{"compound": "willemite-II silicon nitride", "method": "PW91", "calculated VBM–CBM gap [eV]": 4.09, "observed": "Si3N4 (amorphous): band gap = 5.0 eV (approximate value)"}
{"compound": "Cd1 Cu2 O4 Sn1", "space_group": "No. 12", "method": "MACE-MPA-0 (machine-learned potential)", "volume [Å3/atom]": 14.7}